{"compound": "CoPS(1 0 0) surface", "space_group": "Pca21, No. 29", "system": "10.7 Å thick layer", "method": "r²SCAN", "E_vac − E_CBM [eV]": 5.0}
{"compound": "Pt4Fe(1 1 0) surface", "space_group": "I4/m, No. 87", "system": "13.0 Å thick layer", "method": "PBEsol", "average DOS within approximately ±0.2 eV of the Fermi level [states/eV per atom]": 1.308, "spin polarization P close to the Fermi level [%]": -11.27, "maximum local spin moment [Bohr magnetons]": 3.158}
{"compound": "CaTi2N3", "space_group": "Immm", "method": "mBEEF", "remark": "doubtful: it includes the strain energy of another functional's geometry", "formation energy from the elements [eV per atom]": -1.6}
{"compound": "LaSrSi4", "space_group": "I-4m2, No. 119", "method": "r²SCAN+SOC", "remark": "doubtful: it includes the strain energy of another functional's geometry", "formation energy from the elements [eV per atom]": -0.6}